Simulation summary

CuN3C3H4Cl (space group P-1), neutral antisite Cu on the C sublattice (site 1 of 3), 24-atom cell, from the pure elements; PET-OMat-S+D3(BJ) (machine-learned potential); ΔEf: 3.06 eV
Ga2Hf5N3 (space group R-3m), neutral antisite Ga on the N sublattice (site 1 of 2), 40-atom cell, from the pure elements; MACE-MPA-0 (machine-learned potential); ΔEf: 5.75 eV
Al7Cu (space group P4/mmm), neutral antisite Cu on the Al sublattice (site 4 of 4), 32-atom cell, Al-rich; r²SCAN (remark: doubtful); ΔEf: -0.16 eV
Sn2Zn2CaBa (space group P-3m1), neutral antisite Sn on the Zn sublattice, 24-atom cell, from the pure elements; r2SCAN+SOC; ΔEf: 0.39 eV